Calculated properties

[VASP (PBE+U)] MgO/NiO/MgO/Pd(100) at +1.5% strain: WF = 3.32 eV, ordering energy E_order = 71.1 meV, thin-film stress = -12.6 N/m, ideal work of separation = 0.715 J/m^2
[Quantum ESPRESSO (ultrasoft)] Ru/Co2/Pt1 at +0.5% strain: WF = 5.43 eV
[PBE+U] Au(100)|NiO|MgO at −0.4% strain: WF = 3.39 eV, ordering energy E_order = 64.2 meV, thin-film stress = 0.0972 N/m, ideal work of separation = 0.334 J/m^2
[our DFT code (r²SCAN)] Ag(100)|MgO|MnO: WF = 2.95 eV, ordering energy E_order = 28.0 meV, thin-film stress = -0.993 N/m, ideal work of separation = 0.650 J/m^2
[Quantum ESPRESSO (ultrasoft)] Pt/Co₃/Pd₁/Ag₁ stack: WF = 4.66 eV
[VASP (PBE+U)] Ag(100)|MgO|NiO|ZnO at −2% strain: WF = 3.42 eV, ordering energy E_order = 61.3 meV, ideal work of separation = 0.321 J/m^2
[Quantum ESPRESSO (ultrasoft)] +2%-strained Cu/Co₁/Ni₃/Co₁/Rh₁/Cu₂/Zn₁ multilayer: WF = 4.68 eV
[Quantum ESPRESSO (ultrasoft)] Pt/Co₂/Pt₂/Ag₂ stack: WF = 4.78 eV, work of separation of the capping layer = 5.11 J/m^2
[our DFT code (PBE)] Ag(100)|MgO|NiO at −1.4% strain: WF = 4.31 eV, ordering energy E_order = 115 meV, thin-film stress = -1.29 N/m, ideal work of separation = 0.376 J/m^2
[VASP (PBE+U)] Ag(100)|NiO|NiO|NiO at −1.3% strain: WF = 3.54 eV, ordering energy E_order = 63.0 meV, ideal work of separation = 0.437 J/m^2
[spin-polarised PBEsol] strained Pt/Ni₁/Co₃/Zn₁ heterostructure (ε = −2.5%): WF = 4.51 eV